compound, symmetry, case, functional, remark, result
cadmium zinc telluride (Cd2ZnTe3), Cc, "Co-for-Zn substitution (Co(Zn)), at the chemical potential limit most favorable to the defect", r2SCAN+rVV10 with HSE06 band edges, -, midgap formation energy 0.40 eV
intermetallic Cu3Sn(100) surface, Pm-3m, "top layer CuSn, then 2 Cu and, on the other side, top layer 2 Cu, then CuSn", r²SCAN, -, surface energy γ̄ (mean of top and bottom surfaces) 1.16 J m⁻²; average isotropic surface stress (positive = tensile) 1.1 N/m
Ba3Y4O9, R32, "(10-11) surface, ending in O over O and Ba, from the bulk band edges", r²SCAN, -, VBM depth below vacuum 4.75 eV
bytízite (Cu3SbSe3), -, "Sn-for-Sb substitution (Sn(Sb)), at the chemical potential limit most favorable to the defect", r2SCAN with HSE06 band edges, -, midgap formation energy 0.44 eV
bixbyite In2O3, Ia-3, C on O's site next to C on O's site, HSE, a level of C_O–C_O may be missing, (2+/4+) CTL above the VBM 1.54 eV; (2+/4+) CTL below the CBM 1.06 eV
GaN, -, "Fe migration by the interstitial mechanism, wurtzite, charge +1, unpaired electrons: 3", RPA+ on HSE06's orbitals, "In earlier runs, with structures that HSE06 relaxed itself, its barrier was 0.96 eV, so r2SCAN's may not suit this or the later methods; this method missed its lab check", energy barrier for diffusion within the (0 0 1) plane 0.84 eV
Li2GeF6, P42/mnm, Tm on Li's site, r2SCAN with HSE06 band edges, -, "spectral width of the emission at T = 300 K (h⁺ capture, initial q = 0) 0.91 eV"
barium phosphide (BaP3), C2/m, "C-for-P substitution (C(P)), crystallographic site 4i, (x, y, z) = (0.41, 0, 0.02)", HSE, -, (0/+) CTL above the VBM 0.26 eV; (0/+) CTL below the CBM 0.91 eV; (-/0) CTL above the VBM 0.81 eV; (-/0) CTL below the CBM 0.36 eV
Cu2CdGeTe2Se2, C2, "(11-1) surface, ending in CuTe over CuSe, from the bulk band edges", r2SCAN+rVV10, -, conduction band minimum below the vacuum level 5.10 eV
silver copper tantalum selenide (AgCu2TaSe4), P-42m, "Ti-for-Ta substitution (Ti(Ta)), at the chemical potential limit most favorable to the defect", r2SCAN+rVV10 with HSE06 band edges, -, formation energy at the VBM for charge state 0 0.98 eV; formation energy at the VBM for charge state -1 1.24 eV
InSiP3, Pnma, "In vacancy (V(In)), at the chemical potential limit most favorable to the defect", r2SCAN with HSE06 band edges, further charges may be stable, midgap formation energy 1.21 eV
copper aluminum bromide (CuAlBr4), P-42c, "Br self-interstitial (Br(i)), in equilibrium with the host's decomposition products", r2SCAN+rVV10 with HSE06 band edges, -, formation energy at the VBM for charge state 0 1.81 eV; formation energy at the VBM for charge state -1 3.56 eV
intermetallic La5RuSn2(110) surface, Pbam, "top layer Sn, then a half-occupied layer of La and Sn", r²SCAN, -, WF 3.28 eV
yttrium cobalt phosphide (YCo3P2), Pmmn, "(011) surface, top layer P, then Co and Co3P", r²SCAN, -, WF 4.49 eV
AgCuZnSnSe4, I-4, "Cu on Zn's site, in the growth that favours it most", r2SCAN+rVV10 with HSE06 band edges, -, formation energy at the VBM for charge state 0 0.50 eV; formation energy at the VBM for charge state -1 0.65 eV
sapphire (Al2O3), -, Y–O defect pair (Y(Al)–O(i)), HSE, the host may rearrange around O_i(+2), "complex binding energy (Fermi energy at the valence band edge, positive = bound) 0.33 eV"
SiSe2(100) surface, P21/c, "top layer 2 Se, then Si, from the bulk band edges", r2SCAN+rVV10, -, conduction band minimum below the vacuum level 3.44 eV
Mg3HgS4, P-43m, "(110) surface, ending in MgHgS2 over Mg2S2, from the bulk band edges", HSE, -, conduction band minimum below the vacuum level 4.13 eV
indium aluminum antimonide (In3AlSb4), P-43m, Sb-on-In antisite (Sb(In)), HSE, further charges may be stable, (+/2+) CTL above the VBM 0.43 eV; (+/2+) CTL below the CBM 0.40 eV; (0/+) CTL above the VBM 0.75 eV; (0/+) CTL below the CBM 0.09 eV
marcasite FeTe2, Pnnm, "(100) surface, ending in Te over Fe, from the bulk band edges", HSE, -, conduction band minimum below the vacuum level 4.16 eV
Na2S2O3, P21/c, "S vacancy (V(S)), Wyckoff position 4e at (0.29, 0.1, 0.48)", r2SCAN with HSE06 band edges, -, "spectral width of the emission at T = 300 K (h⁺ capture, initial q = -1) 0.85 eV"
cesium silver hafnium telluride (CsAgHfTe3), P21/m, "Hf-on-Ag antisite (Hf(Ag)), at the chemical potential limit most favorable to the defect", r2SCAN+rVV10 with HSE06 band edges, -, formation energy at the VBM for charge state +3 0.68 eV; formation energy at the VBM for charge state +2 0.66 eV; formation energy at the VBM for charge state +1 0.83 eV; formation energy at the VBM for charge state 0 1.51 eV; formation energy at the VBM for charge state -1 2.56 eV
InAsS3, Pnma, In vacancy, HSE, further charges may be stable, (-/3+) CTL above the VBM 0.93 eV; (-/3+) CTL below the CBM 0.73 eV
intermetallic LaMgZn(0001) surface, P-62m, "top layer La3Zn, then Mg3Zn2", r²SCAN, -, WF 2.96 eV